Simulation summary

We ran DFT (r2SCAN) on calcium copper oxide (CaCu2O3) in C2/c, No. 15 and found that its net magnetic moment is 0.0 μB/atom.

When Zn2Fe6S11 in C2 is calculated with DFT (r2SCAN), the bulk modulus is 36 GPa.

When Au2NbSbO6 in C2/m, No. 12 is calculated with r2SCANh, the net magnetic moment is 0.0 μB/atom.

We ran r2SCAN+rVV10 on ZrZnBi2 in I4/mcm and found that its formation energy is -0.1 eV/atom.

When lanthanum iron sulfide (La2FeS4) in I-4m2, No. 119 is calculated with r2SCAN+rVV10, the net magnetic moment is 0.0 μB/atom.

We ran DFT (r2SCAN) on CaNdNi6 in R-3m (remark: 4f moments left out; the magnetic order is undecided) and found that its largest atomic moment is 0.39 μB, its magnetisation is 0.15 T, its size of the spin polarisation at Fermi level is 39 % and its lead of parallel spins over the best other order is 0.0 meV per magnetic atom.

When orthorhombic perovskite CeMnO3 is calculated with r2SCAN+U, the volume is 12 Å³/atom.

We ran DFT (r2SCAN) on hafnium titanium carbide (HfTiC2) in R-3m, No. 166 and found that its density is 9.17 g/cm³, its energy above competing phases is 47 meV/atom, its cohesive energy is 7.55 eV/atom and its states at Fermi level is 0.12 per eV per atom.